DFT results

otherwise bare AlN(10-10), reaction Mg(C5H5)2(g) + NH2* → NH(MgC5H5)* + C5H6(g) (exchange with a surface group; the two bonds swap partners) at a surface Al atom, H on an adjacent N, 1.23 nm² surface cell / r2SCAN+rVV10 (remark: crowded by its periodic images) / R(Mg-N) in the transition-state geometry, new bond 2.04 Å / R(C-H) in the transition-state geometry, new bond 1.15 Å / TS bond length r(Mg–C), shortest of 5 bonds broken in the reaction 2.58 Å / TS bond length r(Mg–C), longest of 5 bonds broken in the reaction 3.98 Å / TS bond length of the N–H bond that is cleaved 2.02 Å / lower bound on the imaginary frequency of the transition state 82 1/cm